Task: estimate the DFT-r2SCAN result for a sheet of Zr2S2TeSe.
Answer: average nearest-neighbor distance ⟨dNN⟩ 2.647 angstrom, thickness t measured between outermost atomic centres 3.810 angstrom, unit cell dimension a 7.592 angstrom, b-axis lattice constant 13.14 angstrom, mean interatomic distance between selenium and its 3 nearest neighbouring atoms 2.697 angstrom and mean interatomic distance between tellurium and its 3 nearest neighbouring atoms 2.903 angstrom

Q: What does DFT-PBEsol give for a (100)-oriented O4SiSn surface (space group Pmn2_1, no. 31) (7.4 Å thin film)?
A: The average nearest-neighbor distance ⟨dNN⟩ is 1.825 angstrom, the slab thickness between the outermost nuclei is 6.684 angstrom and the separation of the closest pair of atoms is 1.635 angstrom.